First-principles data

With PBE, we obtain for Si5C3Ge2 (P3m1) a volume of 13.8 Å³/atom.